First-principles data

ordered Cd0.25Hg0.5Zn0.25Te (space group P-4m2), -1% biaxial strain in the (110) plane / GGA-PBEsol / lowest Γ-point phonon frequency excluding acoustic modes (imaginary reported as negative): 23.49 cm^-1